First-principles data

formula & symmetry & method & Néel temperature by the fit to orders [K] \\
\hline
KCoO2 & I-42d & r2SCAN+U+rVV10 fit to orders, Monte Carlo & 693 \\